Relaxed structures from a DFT study of an adlayer of CH3CH(CH2)CH3 on Al/Ru-terminated RuAl(110)

They can include metastable forms and reference structures, such as a clean host or a free molecule. Learned potentials proposed many of the starting structures, and made any amorphous part.

A slab (Al32C20H45Ru32), relaxed in rev-vdW-DF2 with the first 32 atoms held:
129
Lattice="10.3674 0 0 -3.4558 9.7744 0 0 0 25" pbc="T T F"
Ru 0.864 1.222 6
Al 3.456 1.222 6
Ru 6.048 1.222 6
Al 8.639 1.222 6
Al 0 3.665 6
Ru 2.592 3.665 6
Al 5.184 3.665 6
Ru 7.776 3.665 6
Ru -0.864 6.109 6
Al 1.728 6.109 6
Ru 4.32 6.109 6
Al 6.912 6.109 6
Al -1.728 8.553 6
Ru 0.864 8.553 6
Al 3.456 8.553 6
Ru 6.048 8.553 6
Al 0 0 8.116
Ru 2.592 0 8.116
Al 5.184 0 8.116
Ru 7.776 0 8.116
Ru -0.864 2.444 8.116
Al 1.728 2.444 8.116
Ru 4.32 2.444 8.116
Al 6.912 2.444 8.116
Al -1.728 4.887 8.116
Ru 0.864 4.887 8.116
Al 3.456 4.887 8.116
Ru 6.048 4.887 8.116
Ru -2.592 7.331 8.116
Al 0 7.331 8.116
Ru 2.592 7.331 8.116
Al 5.184 7.331 8.116
Ru 0.87 1.201 10.214
Ru 6.057 1.23 10.22
Al 8.649 1.222 10.249
Al -0.004 3.647 10.23
Ru 2.591 3.672 10.178
Al 5.18 3.674 10.208
Ru 7.777 3.653 10.212
Ru -0.862 6.099 10.206
Al 1.718 6.122 10.238
Ru 4.311 6.115 10.173
Al 6.903 6.09 10.25
Al -1.721 8.531 10.25
Ru 0.865 8.559 10.221
Al 3.455 8.582 10.242
Ru 6.046 8.559 10.192
Al 3.463 1.228 10.255
Al 1.755 2.414 12.221
Al 6.853 2.501 12.244
Al 3.42 4.969 12.243
Al 5.193 7.332 12.185
Al 5.134 0.113 12.282
Al -1.696 4.828 12.257
Ru 0.848 4.867 12.319
Al 0.022 7.307 12.328
Ru 2.642 7.426 12.346
Al 6.934 9.698 12.257
Ru 4.274 2.603 12.394
Ru 7.719 7.275 12.358
Ru 9.474 2.37 12.478
Ru 6.069 4.929 12.472
Ru -0.838 9.701 12.46
Ru 4.258 9.741 12.651
C 8.218 1.855 14.091
H 3.224 7.297 14.105
H -0.014 2.288 14.224
H 0.955 4.449 14.207
C 7.137 5.732 14.212
H 7.56 6.818 14.197
H 7.803 0.784 14.28
C 3.602 8.404 14.3
H 7.409 2.505 14.468
C 3.785 3.189 14.467
H 8.02 5.153 14.544
C -0.609 9.584 14.62
H 2.151 0.666 14.704
H -0.448 6.675 14.666
H 4.594 8.145 14.71
H 4.321 2.274 14.784
H 4.406 4.04 14.762
H 2.387 5.432 14.812
H 6.537 9.643 14.84
H 3.822 0.213 14.919
C 9.47 1.982 14.94
C 1.725 4.587 15.036
H 5.112 5.807 15.032
H 1.842 2.439 15.066
H 1.663 8.609 15.139
H 5.887 1.18 15.208
C 2.5 3.298 15.29
C 6.147 5.73 15.42
H -2.151 8.377 15.434
C 2.683 8.8 15.492
C 9.908 0.675 15.584
H 6.261 3.54 15.631
H -1.185 4.054 15.595
C -1.085 8.542 15.643
C -0.418 7.168 15.651
H 1.098 4.877 15.891
H 6.216 7.871 15.91
C 6.163 0.467 15.996
C -0.976 3.062 16.014
H 0.63 7.217 15.967
H 0.509 0.794 16.081
C 6.287 4.449 16.245
H 9.176 0.368 16.349
H 7.147 0.752 16.399
H -0.933 6.498 16.361
H 3.018 6.815 16.396
C 6.357 6.896 16.39
H -0.037 3.112 16.578
H 8.592 2.802 16.724
C 2.966 7.876 16.687
H 5.434 0.582 16.814
C 2.846 3.225 16.792
H 7.239 4.475 16.794
H 7.37 6.863 16.816
H 3.491 2.362 17.012
H 5.482 4.374 16.989
H 3.377 4.138 17.107
C -0.96 9.116 17.07
H 2.07 0.35 17.162
H 5.644 6.82 17.225
H 3.927 8.145 17.151
H 1.939 3.143 17.413
H 0.101 9.185 17.361
H 2.187 7.977 17.459
H -1.463 8.466 17.806

A slab (Al32C20H45Ru32), relaxed in rev-vdW-DF2 with the first 32 atoms held:
129
Lattice="10.3674 0 0 -3.4558 9.7744 0 0 0 25" pbc="T T F"
Ru 0.864 1.222 6
Al 3.456 1.222 6
Ru 6.048 1.222 6
Al 8.639 1.222 6
Al 0 3.665 6
Ru 2.592 3.665 6
Al 5.184 3.665 6
Ru 7.776 3.665 6
Ru -0.864 6.109 6
Al 1.728 6.109 6
Ru 4.32 6.109 6
Al 6.912 6.109 6
Al -1.728 8.553 6
Ru 0.864 8.553 6
Al 3.456 8.553 6
Ru 6.048 8.553 6
Al 0 0 8.116
Ru 2.592 0 8.116
Al 5.184 0 8.116
Ru 7.776 0 8.116
Ru -0.864 2.444 8.116
Al 1.728 2.444 8.116
Ru 4.32 2.444 8.116
Al 6.912 2.444 8.116
Al -1.728 4.887 8.116
Ru 0.864 4.887 8.116
Al 3.456 4.887 8.116
Ru 6.048 4.887 8.116
Ru -2.592 7.331 8.116
Al 0 7.331 8.116
Ru 2.592 7.331 8.116
Al 5.184 7.331 8.116
Ru 0.871 1.201 10.214
Ru 6.058 1.229 10.22
Al 8.65 1.222 10.25
Al -0.003 3.646 10.23
Ru 2.591 3.671 10.178
Al 5.181 3.674 10.209
Ru 7.778 3.652 10.212
Ru -0.861 6.099 10.207
Al 1.719 6.121 10.239
Ru 4.312 6.114 10.173
Al -1.721 8.53 10.25
Ru 0.865 8.558 10.222
Al 3.456 8.581 10.243
Ru 6.046 8.558 10.192
Al 3.464 1.227 10.255
Al 6.904 6.089 10.25
Al 1.756 2.412 12.222
Al 6.854 2.499 12.245
Al 3.421 4.968 12.244
Al 5.194 7.33 12.186
Al 5.135 0.111 12.283
Al -1.695 4.827 12.257
Ru 0.849 4.865 12.32
Al 0.024 7.305 12.328
Ru 2.643 7.424 12.347
Al 6.936 9.697 12.257
Ru 4.275 2.601 12.394
Ru 7.72 7.273 12.358
Ru 9.475 2.369 12.479
Ru 6.07 4.927 12.473
Ru -0.836 9.7 12.46
Ru 4.259 9.738 12.652
C 8.223 1.849 14.094
H 3.229 7.292 14.104
H -0.01 2.28 14.226
H 0.968 4.439 14.209
C 7.141 5.727 14.214
H 7.561 6.815 14.198
H 7.806 0.778 14.282
C 3.608 8.398 14.302
H 7.415 2.499 14.474
C 3.794 3.179 14.47
H 8.027 5.15 14.543
C -0.6 9.574 14.62
H 2.162 0.658 14.707
H -0.434 6.667 14.663
H 4.602 8.138 14.709
H 4.332 2.266 14.789
H 4.412 4.032 14.763
H 2.397 5.421 14.821
H 6.541 9.633 14.838
H 3.833 0.2 14.918
C 9.475 1.973 14.943
C 1.735 4.576 15.042
H 5.118 5.801 15.038
H 1.851 2.428 15.069
H 1.671 8.599 15.146
H 5.894 1.17 15.216
C 2.509 3.286 15.295
C 6.154 5.722 15.425
H -2.142 8.366 15.432
C 2.692 8.791 15.497
C 9.914 0.664 15.583
H 6.269 3.531 15.631
H -1.179 4.043 15.601
C -0.408 7.158 15.649
C -1.076 8.532 15.642
H 1.105 4.863 15.897
H 6.225 7.862 15.921
C 6.172 0.456 16.003
C -0.97 3.051 16.018
H 0.638 7.206 15.969
H 0.517 0.782 16.078
C 6.296 4.439 16.246
H 9.184 0.357 16.35
H 7.156 0.743 16.404
H -0.926 6.486 16.356
H 3.032 6.805 16.398
C 6.367 6.886 16.397
H -0.03 3.099 16.582
H 8.598 2.789 16.728
C 2.979 7.865 16.69
H 5.445 0.57 16.823
C 2.856 3.21 16.796
H 7.249 4.464 16.792
H 7.382 6.851 16.82
H 3.501 2.346 17.014
H 5.493 4.363 16.992
H 3.387 4.122 17.113
C -0.951 9.104 17.069
H 2.077 0.338 17.162
H 5.657 6.808 17.234
H 3.94 8.135 17.153
H 1.949 3.127 17.417
H 0.109 9.175 17.361
H 2.201 7.964 17.464
H -1.453 8.454 17.805

A slab (Al32C20H45Ru32), relaxed in rev-vdW-DF2 with the first 32 atoms held:
129
Lattice="10.3674 0 0 -3.4558 9.7744 0 0 0 25" pbc="T T F"
Ru 0.864 1.222 6
Al 3.456 1.222 6
Ru 6.048 1.222 6
Al 8.639 1.222 6
Al 0 3.665 6
Ru 2.592 3.665 6
Al 5.184 3.665 6
Ru 7.776 3.665 6
Ru -0.864 6.109 6
Al 1.728 6.109 6
Ru 4.32 6.109 6
Al 6.912 6.109 6
Al -1.728 8.553 6
Ru 0.864 8.553 6
Al 3.456 8.553 6
Ru 6.048 8.553 6
Al 0 0 8.116
Ru 2.592 0 8.116
Al 5.184 0 8.116
Ru 7.776 0 8.116
Ru -0.864 2.444 8.116
Al 1.728 2.444 8.116
Ru 4.32 2.444 8.116
Al 6.912 2.444 8.116
Al -1.728 4.887 8.116
Ru 0.864 4.887 8.116
Al 3.456 4.887 8.116
Ru 6.048 4.887 8.116
Ru -2.592 7.331 8.116
Al 0 7.331 8.116
Ru 2.592 7.331 8.116
Al 5.184 7.331 8.116
Ru 0.871 1.223 10.204
Al 3.46 1.21 10.236
Ru 6.048 1.228 10.205
Al 0.012 3.661 10.194
Ru 2.597 3.658 10.197
Al 5.209 3.686 10.235
Ru 7.796 3.671 10.22
Ru -0.871 6.102 10.214
Al 1.71 6.108 10.233
Ru 4.311 6.118 10.193
Al -1.729 8.542 10.213
Ru 0.859 8.545 10.222
Al 3.454 8.565 10.219
Ru 6.057 8.552 10.218
Al 8.649 1.218 10.253
Al 6.898 6.101 10.266
Al 3.377 4.947 12.201
Al 0.007 0.019 12.285
Al 5.169 0.029 12.303
Al 1.786 2.412 12.286
Al 6.97 2.428 12.263
Ru 4.394 2.462 12.315
Ru 0.808 4.839 12.31
Al 8.589 4.908 12.305
Al -0.041 7.296 12.306
Al 5.154 7.322 12.256
Ru 4.295 9.754 12.328
Ru 2.52 7.341 12.428
Ru -0.866 9.748 12.421
Ru -0.834 2.432 12.462
Ru 5.962 4.865 12.495
Ru 7.73 7.322 12.464
C 4.54 4.05 13.968
H 4.109 2.968 14.082
H 4.852 9.307 14.177
H 3.661 4.662 14.26
H 0.536 5.014 14.255
C 9.339 2.258 14.595
H 6.472 4.793 14.614
C 2.414 7.325 14.586
C 7.177 7.36 14.597
C -0.663 9.67 14.575
H 6.939 8.43 14.685
H -0.071 8.749 14.673
H 8.473 2.887 14.841
H 6.228 6.842 14.795
H 3.443 6.979 14.798
H 6.345 2.224 14.892
H -0.134 2.842 14.867
H 2.397 8.39 14.872
H -1.682 9.435 14.915
H 4.271 1.367 15.016
H 1.938 2.446 14.981
H 2.15 4.587 15.016
C 5.583 4.256 15.077
H -1.629 5.037 15.086
C 8.186 0.032 15.191
C 1.211 5.125 15.16
H -0.093 0.476 15.304
H 7.197 0.5 15.26
H 0.458 7.091 15.404
C 3.399 0.925 15.52
C 9.319 1.008 15.472
C 1.431 6.586 15.498
H -1.25 7.528 15.469
C 6.107 2.959 15.675
C -2.201 7.048 15.73
C 2.405 2.014 15.881
H 0.657 4.59 15.945
H 4.689 6.106 15.879
H 4.746 8.948 15.883
C -1.901 5.582 16.004
C 5.02 5.115 16.212
H 5.354 2.521 16.345
H 7.009 3.144 16.269
H 1.6 1.591 16.501
H 2.868 2.83 16.459
H 7.618 5.072 16.472
H 4.153 4.593 16.645
H 1.293 9.36 16.59
H -1.063 5.497 16.71
C 3.91 0.26 16.806
H -2.724 8.809 16.927
C 9.266 1.398 16.964
H 5.753 5.255 17.017
C 1.85 6.687 16.982
C -2.676 7.716 17.034
H 8.273 1.793 17.229
H -0.359 2.173 17.205
H 2.664 5.986 17.211
H 2.2 7.695 17.241
H 6.686 7.363 17.319
H -0.342 9.446 17.289
H 4.258 1.009 17.538
H 9.456 0.526 17.611
H 1.005 6.442 17.646
H -1.989 7.487 17.866

A slab (Al32C24H54Ru32), relaxed in rev-vdW-DF2 with the first 32 atoms held:
142
Lattice="10.3674 0 0 -3.4558 9.7744 0 0 0 25" pbc="T T F"
Ru 0.864 1.222 6
Al 3.456 1.222 6
Ru 6.048 1.222 6
Al 8.639 1.222 6
Al 0 3.665 6
Ru 2.592 3.665 6
Al 5.184 3.665 6
Ru 7.776 3.665 6
Ru -0.864 6.109 6
Al 1.728 6.109 6
Ru 4.32 6.109 6
Al 6.912 6.109 6
Al -1.728 8.553 6
Ru 0.864 8.553 6
Al 3.456 8.553 6
Ru 6.048 8.553 6
Al 0 0 8.116
Ru 2.592 0 8.116
Al 5.184 0 8.116
Ru 7.776 0 8.116
Ru -0.864 2.444 8.116
Al 1.728 2.444 8.116
Ru 4.32 2.444 8.116
Al 6.912 2.444 8.116
Al -1.728 4.887 8.116
Ru 0.864 4.887 8.116
Al 3.456 4.887 8.116
Ru 6.048 4.887 8.116
Ru -2.592 7.331 8.116
Al 0 7.331 8.116
Ru 2.592 7.331 8.116
Al 5.184 7.331 8.116
Ru 0.863 1.221 10.205
Ru 6.062 1.207 10.211
Al 8.655 1.209 10.189
Al 3.479 1.275 10.229
Ru 2.566 3.697 10.208
Ru 7.769 3.658 10.208
Ru -0.856 6.094 10.195
Ru 4.338 6.094 10.221
Al 6.936 6.096 10.182
Al 1.758 6.157 10.243
Ru 6.046 8.54 10.204
Ru 0.855 8.581 10.195
Al -0.028 3.649 10.277
Al 5.163 3.639 10.264
Al -1.748 8.53 10.256
Al 3.45 8.53 10.26
Al 6.946 2.342 12.234
Al 1.648 2.577 12.235
Al 5.269 7.234 12.237
Al -0.043 7.442 12.205
Al 5.205 0.005 12.265
Ru 2.642 0.099 12.273
Al -1.693 4.836 12.3
Al 3.471 4.892 12.282
Ru 0.9 5.034 12.327
Al -3.422 9.723 12.268
Ru 6.051 4.78 12.425
Ru 4.325 9.662 12.432
Ru 9.433 2.378 12.487
Ru 7.784 7.264 12.482
Ru 4.24 2.433 12.599
Ru 2.56 7.313 12.645
H 2.201 0.594 13.986
C 2.708 1.647 14.115
H 0.557 5.572 14.11
H 3.664 7.302 14.12
H 5.252 2.481 14.159
C 5.721 3.556 14.206
C 4.131 8.376 14.21
H 1.795 2.264 14.273
C 1.261 6.493 14.286
H 6.768 3.258 14.403
H 5.18 8.067 14.384
H 0.506 7.265 14.518
C -0.587 2.718 14.621
C -1.992 7.644 14.553
H -1.159 8.36 14.551
H 0.311 3.339 14.666
H 6.427 9.652 14.681
H -0.285 1.679 14.774
H 8.243 4.977 14.796
H -1.55 6.669 14.77
H 4.729 0.085 14.866
H 6.595 1.145 14.864
H 4.987 6.241 14.984
H 2.267 4.085 15.071
H 1.054 0.358 15.424
H 8.242 0.874 15.419
H 4.073 4.138 15.407
H 6.611 5.717 15.374
C 5.159 4.164 15.504
H 2.5 8.674 15.524
C 3.564 8.913 15.547
C 7.2 0.631 15.621
C 3.304 1.543 15.556
H 3.996 2.37 15.622
H 7.864 2.756 15.615
H 2.983 6.477 15.617
C -3.287 9.514 15.556
C 4.077 0.264 15.729
C -1.647 4.668 15.738
C 5.567 5.603 15.652
C 1.942 6.15 15.658
H 6.525 7.499 15.662
C 7.453 8.066 15.696
C 8.863 3.174 15.757
H -0.675 5.166 15.809
H -0.063 9.185 15.813
C 1.964 4.667 15.953
H 0.973 4.323 16.261
H 10.008 0.113 16.441
H 1.45 2.268 16.526
H 4.689 0.295 16.644
H 6.94 1.015 16.618
H 8.104 5.024 16.572
H 5.439 5.946 16.689
C 2.358 1.711 16.766
H 5.468 2.367 16.801
C 5.551 3.457 16.821
H 2.648 4.452 16.786
H 1.302 7.91 16.841
H 0.22 6.515 16.949
C 1.272 6.818 16.868
C 4.122 8.334 16.863
H 3.981 7.257 16.979
H 5.189 8.549 16.989
H 6.581 3.706 17.106
C -2.304 7.83 17.091
H 2.054 0.748 17.193
C 9.295 2.746 17.176
H -1.352 8.366 17.216
H 9.438 1.664 17.278
H -2.112 6.77 17.293
H -0.144 3.241 17.494
H 2.888 2.258 17.562
H 4.899 3.831 17.628
H 3.592 8.82 17.699
H 1.777 6.496 17.794
H 8.515 3.043 17.897
H 7.375 8.197 17.872

A slab (Al32C24H54Ru32), relaxed in rev-vdW-DF2 with the first 32 atoms held:
142
Lattice="10.3674 0 0 -3.4558 9.7744 0 0 0 25" pbc="T T F"
Ru 0.864 1.222 6
Al 3.456 1.222 6
Ru 6.048 1.222 6
Al 8.639 1.222 6
Al 0 3.665 6
Ru 2.592 3.665 6
Al 5.184 3.665 6
Ru 7.776 3.665 6
Ru -0.864 6.109 6
Al 1.728 6.109 6
Ru 4.32 6.109 6
Al 6.912 6.109 6
Al -1.728 8.553 6
Ru 0.864 8.553 6
Al 3.456 8.553 6
Ru 6.048 8.553 6
Al 0 0 8.116
Ru 2.592 0 8.116
Al 5.184 0 8.116
Ru 7.776 0 8.116
Ru -0.864 2.444 8.116
Al 1.728 2.444 8.116
Ru 4.32 2.444 8.116
Al 6.912 2.444 8.116
Al -1.728 4.887 8.116
Ru 0.864 4.887 8.116
Al 3.456 4.887 8.116
Ru 6.048 4.887 8.116
Ru -2.592 7.331 8.116
Al 0 7.331 8.116
Ru 2.592 7.331 8.116
Al 5.184 7.331 8.116
Ru 0.868 1.207 10.185
Ru 6.058 1.22 10.213
Al 8.658 1.198 10.188
Al 3.476 1.266 10.243
Al -0.015 3.647 10.249
Ru 7.781 3.647 10.207
Ru 2.595 3.691 10.188
Ru -0.873 6.11 10.209
Ru 4.325 6.109 10.229
Al 6.909 6.083 10.2
Al 1.743 6.154 10.219
Ru 6.044 8.538 10.219
Ru 0.84 8.584 10.196
Al 5.184 3.658 10.255
Al -1.756 8.541 10.273
Al 3.449 8.537 10.269
Al 5.207 0.011 12.239
Al 7.02 2.362 12.245
Al 1.701 2.538 12.179
Al -0.082 7.46 12.233
Ru 2.634 0.136 12.334
Al -1.699 4.838 12.27
Al 3.481 4.882 12.268
Ru 0.924 4.972 12.265
Al 5.181 7.263 12.295
Al -3.426 9.714 12.301
Ru 6.049 4.745 12.445
Ru 4.309 9.726 12.439
Ru -0.795 2.373 12.471
Ru 7.71 7.274 12.462
Ru 4.285 2.415 12.634
Ru 2.513 7.28 12.6
H 0.499 5.437 14.007
H 2.306 0.651 14.123
H 5.403 2.302 14.097
C 0.982 6.495 14.116
C 5.92 3.352 14.18
H 3.086 7.92 14.196
C 3.198 9.09 14.195
C 3.065 1.528 14.287
H 0.062 7.102 14.252
H 6.948 2.977 14.373
H 2.199 9.497 14.426
H 2.372 2.352 14.517
C -0.011 2.702 14.488
H 0.75 3.498 14.514
H 8.185 4.505 14.647
C -2.237 7.527 14.59
H 0.52 1.772 14.697
H 5.098 5.988 14.698
H -1.335 8.138 14.675
H 10.201 0.152 14.791
H -1.952 6.487 14.784
H 3.244 5.3 14.925
H 0.562 8.872 15.063
H 5.061 9.384 15.163
H 6.712 5.636 15.286
H 4.289 3.821 15.445
H -0.686 5.082 15.388
H 6.161 7.656 15.444
H 8.558 2.269 15.542
C 5.371 3.981 15.487
C -1.517 4.389 15.514
C 5.657 5.459 15.485
C 4.033 9.272 15.505
H 4.779 1.519 15.606
H 6.895 1.582 15.591
C -0.987 2.982 15.624
C 1.566 6.464 15.565
H 2.122 7.394 15.648
C 3.744 1.175 15.651
H 1.959 4.358 15.702
C 2.512 5.307 15.738
C 7.169 8.009 15.679
C -3.251 9.512 15.74
H 1.194 0.163 15.928
C 0.326 9.465 15.955
H 4.135 7.165 16.144
C 7.071 0.739 16.257
H -0.637 9.119 16.34
H 8.31 4.705 16.414
H 9.908 0.078 16.545
H 5.416 5.892 16.462
H -0.354 7 16.519
C 4.005 8.16 16.559
H 3.04 5.353 16.704
H 1.071 9.24 16.732
H 6.149 0.541 16.817
H 3.099 2.954 16.794
C 0.583 6.489 16.751
C 3.081 1.861 16.854
C 5.848 3.462 16.861
H 7.83 1.025 17.002
H 2.035 1.55 16.956
C -0.363 2.824 17.025
H 6.937 3.51 16.973
H 5.533 2.448 17.101
H 0.517 3.471 17.146
H 0.339 5.486 17.118
H 7.699 6.422 17.14
C 7.538 7.505 17.092
H 3.07 8.179 17.14
H -0.046 1.799 17.24
H 4.819 8.342 17.278
H -1.917 7.996 17.464
H 5.413 4.118 17.633
H 1.058 7.024 17.591
H 3.596 1.569 17.785
H -1.095 3.114 17.799
H 6.736 7.754 17.806

A slab (Al32C24H54Ru32), relaxed in rev-vdW-DF2 with the first 32 atoms held:
142
Lattice="10.3674 0 0 -3.4558 9.7744 0 0 0 25" pbc="T T F"
Ru 0.864 1.222 6
Al 3.456 1.222 6
Ru 6.048 1.222 6
Al 8.639 1.222 6
Al 0 3.665 6
Ru 2.592 3.665 6
Al 5.184 3.665 6
Ru 7.776 3.665 6
Ru -0.864 6.109 6
Al 1.728 6.109 6
Ru 4.32 6.109 6
Al 6.912 6.109 6
Al -1.728 8.553 6
Ru 0.864 8.553 6
Al 3.456 8.553 6
Ru 6.048 8.553 6
Al 0 0 8.116
Ru 2.592 0 8.116
Al 5.184 0 8.116
Ru 7.776 0 8.116
Ru -0.864 2.444 8.116
Al 1.728 2.444 8.116
Ru 4.32 2.444 8.116
Al 6.912 2.444 8.116
Al -1.728 4.887 8.116
Ru 0.864 4.887 8.116
Al 3.456 4.887 8.116
Ru 6.048 4.887 8.116
Ru -2.592 7.331 8.116
Al 0 7.331 8.116
Ru 2.592 7.331 8.116
Al 5.184 7.331 8.116
Ru 0.84 1.217 10.215
Al 3.425 1.22 10.209
Ru 6.05 1.224 10.212
Al 8.634 1.218 10.195
Ru 2.596 3.687 10.221
Ru 7.784 3.654 10.231
Ru -0.866 6.106 10.211
Al 1.752 6.129 10.232
Ru 4.328 6.118 10.205
Al 6.923 6.091 10.165
Ru 6.053 8.547 10.199
Ru 0.867 8.553 10.199
Al -0.012 3.653 10.274
Al 5.209 3.695 10.25
Al -1.727 8.557 10.263
Al 3.462 8.55 10.252
Al 1.603 2.513 12.24
Al 5.221 7.298 12.22
Al -0.047 7.427 12.224
Al 1.759 9.722 12.2
Ru 4.235 2.45 12.283
Al 6.837 2.455 12.308
Al -1.623 4.788 12.31
Al 3.567 4.891 12.298
Ru 0.948 4.995 12.328
Al -3.412 9.702 12.256
Ru 7.76 7.221 12.431
Ru 2.624 0.081 12.456
Ru 6.155 4.955 12.512
Ru 4.323 9.716 12.456
Ru 9.351 2.29 12.56
Ru 2.583 7.294 12.595
C 4.092 0.897 13.888
H 4.491 2.007 14.043
H 0.441 5.64 14.011
H 3.595 7.312 14.142
H 4.963 0.3 14.231
C 1.152 6.578 14.173
C 3.97 8.419 14.226
H 2.1 0.109 14.353
H 0.372 7.341 14.354
H 5.023 8.19 14.462
H 6.785 9.533 14.52
H 2.151 2.626 14.632
H 6.846 3.256 14.573
C 6.334 4.227 14.584
C -2.123 7.273 14.559
H 0.191 3.211 14.666
H -1.861 6.22 14.725
H 6.468 1.295 14.832
H -0.316 1.534 14.809
C -0.68 2.566 14.761
H 2.618 4.464 14.81
H -1.215 7.85 14.75
C 2.975 0.662 14.888
H 7.096 4.949 14.923
H 4.3 3.809 15.087
H 8.107 0.878 15.249
C 2.405 1.938 15.443
H 6.283 7.169 15.357
H 2.242 8.836 15.422
C 7.07 0.713 15.54
H 4.668 6.26 15.458
C 3.321 9.009 15.499
H 1.054 4.234 15.597
C 5.194 4.165 15.615
C 1.762 6.251 15.581
H 2.737 6.726 15.624
C 7.209 7.701 15.59
C 6.933 9.18 15.552
C 1.998 4.772 15.658
H -1.18 5.065 15.739
H 0.323 8.608 15.73
H 1.506 1.763 16.041
H 7.886 2.794 15.964
H -2.624 9.751 16.012
H 3.153 2.411 16.088
C 8.962 2.915 16.086
H 6.028 9.427 16.1
C -0.026 9.584 16.055
C 4.905 5.516 16.224
H 6.918 1.106 16.549
H 5.378 2.168 16.532
H 4.256 0.321 16.574
C -1.183 4.339 16.557
H 2.484 4.473 16.595
H -0.101 6.69 16.689
C 5.42 3.223 16.809
H 5.772 5.856 16.799
C 0.984 6.706 16.833
H -0.828 9.436 16.788
H 4.07 5.459 16.932
C 3.757 8.464 16.883
C 7.589 7.368 17.047
H -0.235 4.431 17.099
H 3.564 7.405 17.053
H 4.823 8.628 17.079
H 9.099 1.003 17.236
H 7.696 6.296 17.222
H 1.272 7.707 17.169
C 9.37 2.058 17.306
H 6.387 3.415 17.301
H 8.393 4.616 17.267
H -1.831 7.845 17.333
H 0.087 2.124 17.491
H 4.636 3.394 17.566
H 1.211 6.025 17.669
H 6.814 7.746 17.736
H 3.205 9.025 17.656
H 8.869 2.46 18.204

A slab (Al32C28H63Ru32), relaxed in rev-vdW-DF2 with the first 32 atoms held:
155
Lattice="10.3674 0 0 -3.4558 9.7744 0 0 0 25" pbc="T T F"
Ru 0.864 1.222 6
Al 3.456 1.222 6
Ru 6.048 1.222 6
Al 8.639 1.222 6
Al 0 3.665 6
Ru 2.592 3.665 6
Al 5.184 3.665 6
Ru 7.776 3.665 6
Ru -0.864 6.109 6
Al 1.728 6.109 6
Ru 4.32 6.109 6
Al 6.912 6.109 6
Al -1.728 8.553 6
Ru 0.864 8.553 6
Al 3.456 8.553 6
Ru 6.048 8.553 6
Al 0 0 8.116
Ru 2.592 0 8.116
Al 5.184 0 8.116
Ru 7.776 0 8.116
Ru -0.864 2.444 8.116
Al 1.728 2.444 8.116
Ru 4.32 2.444 8.116
Al 6.912 2.444 8.116
Al -1.728 4.887 8.116
Ru 0.864 4.887 8.116
Al 3.456 4.887 8.116
Ru 6.048 4.887 8.116
Ru -2.592 7.331 8.116
Al 0 7.331 8.116
Ru 2.592 7.331 8.116
Al 5.184 7.331 8.116
Ru 0.908 1.205 10.191
Al 8.643 1.215 10.193
Al -0.007 3.632 10.209
Ru 7.746 3.646 10.207
Ru 2.578 3.675 10.204
Ru -0.835 6.093 10.202
Ru 4.352 6.132 10.242
Al 1.781 6.186 10.219
Al -1.748 8.495 10.215
Al 3.412 8.527 10.218
Ru 6.038 8.528 10.19
Ru 0.834 8.605 10.203
Ru 6.053 1.227 10.261
Al 3.486 1.287 10.276
Al 5.179 3.665 10.318
Al 6.929 6.082 10.301
Al -1.688 4.812 12.176
Al 3.546 4.838 12.166
Ru 0.905 4.988 12.233
Al 0.056 7.368 12.22
Al 6.837 9.73 12.176
Al 5.123 0.028 12.281
Ru 9.516 2.342 12.255
Al 6.86 2.497 12.327
Al 5.245 7.291 12.315
Ru -0.958 9.73 12.272
Ru 4.293 9.681 12.325
Al 1.726 2.498 12.351
Ru 6.059 4.929 12.575
Ru -2.401 7.426 12.746
Ru 2.526 7.439 12.674
Ru 4.233 2.351 12.76
H 1.955 5.199 13.631
H 7.259 6.223 13.9
H 8.941 2.226 14.036
H 1.691 0.176 14.089
H 7.259 2.813 14.338
C 6.995 3.89 14.331
H 4.133 6.736 14.336
C 2.466 2.678 14.398
H 0.366 3.09 14.522
H -1.277 4.253 14.505
H 4.065 5.01 14.534
C 4.781 5.846 14.53
C -2.072 8.911 14.452
C 4.592 9.286 14.47
C 1.331 4.907 14.598
H -1.246 6.534 14.564
H 5.443 8.605 14.57
H -3.147 9.063 14.634
H 5.869 0.999 14.686
H -0.103 1.113 14.669
H 0.375 5.424 14.715
C 8.12 6.129 14.723
H 0.489 7.353 14.672
C 1.507 7.762 14.714
H 1.343 8.845 14.682
C 4.923 1.532 14.805
H 3.354 3.199 14.776
H 3.727 8.712 14.812
H 4.156 0.751 14.875
C 9.335 1.63 14.913
H 2.461 1.689 14.856
H 6.099 3.894 14.939
C 1.28 3.469 14.969
C 8.174 4.635 14.995
H 2.063 5.44 15.212
H 7.321 1.289 15.342
C 8.246 0.713 15.383
H 7.688 6.669 15.549
H -0.815 2.381 15.671
H -0.4 9.375 15.711
H 4.677 3.385 15.897
H 6.439 7.845 15.904
C -1.382 8.91 15.883
H 6.25 5.289 15.968
C 5.363 5.912 15.978
H 3.173 7.165 15.994
C 2.136 7.485 16.149
C 4.891 2.342 16.157
H -0.504 6.936 16.299
H 2.593 9.609 16.345
H 0.766 0.829 16.398
H 7.04 2.652 16.505
C 1.178 3.389 16.502
C 8.387 4.494 16.522
C 5.762 7.267 16.531
H 2.859 1.733 16.676
H 4.869 7.871 16.699
H 8.639 3.482 16.846
H 3.668 4.703 16.754
H -1.16 5.148 16.834
H 0.787 5.793 16.763
C -1.11 7.698 16.762
C 1.286 -0.001 16.866
C 8.507 0.465 16.886
H 1.044 2.381 16.887
H 0.323 3.97 16.85
C 2.154 8.795 16.918
C 6.14 2.372 17.032
H 2.067 3.808 16.978
H 5.935 9.641 17.046
C 3.813 1.908 17.148
H 7.508 4.807 17.1
C 4.486 5.334 17.11
C 1.514 6.486 17.171
H -2.024 7.242 17.155
H 1.123 9.076 17.154
H 8.672 1.424 17.401
H -2.909 9.146 17.372
H 4.23 9.739 17.394
H 6.3 1.408 17.52
H 6.243 7.126 17.516
H 2.282 5.878 17.645
H -0.569 8.071 17.643
H 1.938 0.377 17.663
H 4.114 0.994 17.674
H 4.055 6.144 17.709
H 5.994 3.098 17.846
H 5.098 4.74 17.803
H 3.677 2.68 17.923
H 2.685 8.684 17.879
H 1.019 7.024 17.987
